| Crystal | Space group | System | Method | Result |
|---|---|---|---|---|
| LaCuSi | P6₃/mmc, No. 194 | reaction: uptake_O2 | the RPA on a reaction (on r2SCAN's orbitals) | energy given off on taking up O2 by the RPA 11.05 eV per molecule |
| strontium magnesium fluoride | Cmc2₁, No. 36 | - | r²SCAN | bulk modulus 74 GPa |
| Sc4Fe3Ga16 | P4/mmm | - | r²SCAN | shear modulus 52 GPa; Young's modulus 132 GPa |
| Gd₁₂Co₆Pb | Im-3, No. 204 | - | PBEsol+DMFT at 600 K with a fixed double counting, paramagnetic | paramagnet's gap by DMFT 0.0 eV; mass enhancement by DMFT 1.17; electronic heat capacity coefficient γ by DMFT, per formula unit 20.0 mJ/(mol K²); largest instantaneous local moment along one axis by DMFT 1.43 μB; paramagnet's largest lasting local moment along one axis by DMFT 0.14 μB |